Ge dangling bond, two Ge and one Si backbonds, near the SiO2/Si0.25Ge0.75(001) interface with relaxed Si0.25Ge0.75, 0.5 Å into the Si0.25Ge0.75 from interface 2, total charge 0, reaction: Ge• + HF → Ge-F + H
functional: r2SCAN meta-GGA
remark: one path at one site in one model; a route with other bond changes is lower; not checked against measurements
apparent reaction barrier measured from the isolated neutral dangling bond and gaseous HF: 1.58 eV

an As dangling bond (backed by two Ga) near the interface of Al2O3 on As-terminated GaAs(001), 0.7 Å into the GaAs from interface 1, the upper As-terminated (001) face of GaAs against Al2O3, total charge +1, reaction: As-H → bare As + H in a nearby bond
functional: r2SCAN meta-GGA
remark: one path at one site in one model; a route with other bond changes is lower; the bonds that change differ from those named; only H's modes are counted; not checked against measurements
ZPE(TS) − ZPE(initial state), H isotope: -0.108 eV
ΔZPE of the forward barrier for D: -0.076 eV
zero-point contribution to the barrier of the back reaction with hydrogen: -0.092 eV
ZPE correction to the reverse activation energy (D): -0.065 eV
zero-point vibrational energy (ZPVE) correction to the energy of reaction, with H: -0.016 eV
zero-point energy correction to the reaction energy, with deuterium: -0.011 eV

a single Mg adatom at a close-packed step of Al(100)
functional: DFT (PBEsol)
remark: the same calculation in r2SCAN+rVV10 missed its lab check on barriers
terrace hopping barrier, upper terrace: 0.413 eV
activation energy for adatom hopping along the foot of the step: 0.193 eV
step-descent barrier by hopping, from the upper step edge: 0.585 eV
Ehrlich-Schwoebel (ES) barrier, hopping mechanism, as descent saddle minus terrace saddle: 0.167 eV
energy barrier for an adatom at the upper step edge to descend by exchange with a step-edge atom: 0.477 eV
ES barrier for descent by exchange, E_saddle(step) − E_saddle(terrace): 0.059 eV

ferroelectric orthorhombic HfO2, (Si_Hf + C_O) complex, charge state +1, 4-fold coordinated O site, C1 symmetry
functional: RPBE at r²SCAN's lattice
C-O bond distance at the defect site: 1.433 angstrom
average Si–O bond length over 3 bonds to the defect Si: 1.677 angstrom

MoO2Cl2/Si(111):OH, with each top-layer Si bonded to a single OH, not dissociated, surface concentration 0.87E14 cm-2
functional: r²SCAN+rVV10
remark: not checked against measurements; the gap nearly closes, so it's sensitive to the cell and method; an idealized termination; at best metastable, as a reacted form is lower in r2SCAN+rVV10
electronic adsorption energy ΔE_ads, exothermic negative: -0.97 eV

amorphous indium zinc oxide with an atomic In:Zn ratio of 2:1, 11 non-hydroxyl O atoms (those within 4 Å of the defect) at interstitial H (charge -1; as a hydroxyl; nearest metals Zn at 2.4 Å, Zn at 2.5 Å, In at 2.7 Å, In at 2.8 Å and In at 3.0 Å)
functional: r2SCAN meta-GGA
remark: not checked against measurements; a learned potential made the glass; metals trap two of the electrons, and in HSE06 such forms are almost never as stable as charge +1; includes a lasting rearrangement of the glass; without the cell's charged background, about 0.2 eV higher per unit of positive charge
initial-state contribution to the mean oxygen 1s binding-energy shift from the same atoms in the absence of the defect: -0.12 eV

gas-phase ion-pair formation e⁻ + SiCl2(OtBu) → SiCl(OtBu)⁺ + Cl⁻ + e⁻
functional: CCSD(T)//ωB97X-D3(BJ)
remark: not checked against measurements
0 K thermochemical limit for the reaction: 7.92 eV

one additional Cl atom incorporated in an amorphous Ru80P20 matrix, in one cell, at the highest saddle of the easiest endless path, with nearby atoms Ru 2.20, Ru 2.24, Ru 2.24, Ru 2.27, Ru 2.29, Ru 2.74 Å away, without zero-point energy
functional: r2SCAN meta-GGA
remark: not checked against measurements; for H in metallic glasses such barriers are mostly above the measured ones; a learned potential made the glass
energy barrier to permeation per permeating atom measured from gas-phase Cl2: 4.25 eV

an extra V atom in amorphous Ni50Zr50, relaxed from the largest voids, mean over sites
functional: RPBE on r²SCAN geometries
remark: the same calculation in r2SCAN missed its lab check; a learned potential made the glass; single hops understate the barrier to diffusion
energy barrier of the most facile single hop: 0.82 eV

bare Mo(110), band of the antisymmetric stretch of H bonded to Mo and Si (mixed with the symmetric stretch of H bonded to Mo and Si; the lower in wavenumber of 2 such; one mode per cell) at the reacting site before the step SiH2Cl* → SiH2* + Cl* (earlier: SiH2Cl2 dissociates at its bond to Cl), 1.1 nm² cell
functional: rev-vdW-DF2
remark: such values missed their lab check in r2SCAN+rVV10
vibrational frequency in the harmonic approximation: 1008 cm⁻¹

antipolar Pbca-ZrO2 with 12.5% of the host cations replaced by yttrium and 6.25% by tungsten, zero stress, one Zr26Y4W2O64 special quasirandom structure (SQS)
functional: r²SCAN+rVV10
mean qB(Y): 2.25 e
mean qB(Zr): 2.69 e
mean qB(W): 3.13 e
mean qB(O): -1.33 e

diffusion of the Ti vacancy along the Σ17 (410)[001] symmetric tilt grain boundary in rock-salt TiN
functional: RPBE
remark: not checked against measurements
segregation energy referenced to the identical defect in bulk TiN (negative values favor segregation): -0.54 eV